Calculated properties

With DFT-HSE06, we obtain for the Y_W defect (6-fold site) in α-La2W2O9 (on 1 of 4 sublattice sites) a calculated largest spacing between adjacent energy levels near the Fermi level of 2.415 eV, a calculated energy gap between occupied and unoccupied states of 2.415 eV, a total magnetization of the cell of 3 μB and a maximum spin magnetic moment on a single atom of 0.807 μB.
Calculations on the neutral H_i defect in Li2CaHfF8 (I-4) (24-site supercell) with DFT-HSE06 yield a calculated largest spacing between adjacent energy levels near the Fermi level of 5.182 eV, a calculated energy gap between occupied and unoccupied states of 5.182 eV and a total magnetization of the cell of 1 μB.
Calculations on GaAl5PAs5 (Pmm2) with DFT-r2SCAN yield a calculated largest spacing between adjacent energy levels near the Fermi level of 1.741 eV and a calculated energy gap between occupied and unoccupied states of 1.741 eV.
Calculations on the Zn_Hg defect in Cu2HgSiSeTe3 (Cm) (on 1 of 4 sublattice sites) with DFT-HSE06 yield a calculated largest spacing between adjacent energy levels near the Fermi level of 0.839 eV and a calculated energy gap between occupied and unoccupied states of 0.839 eV.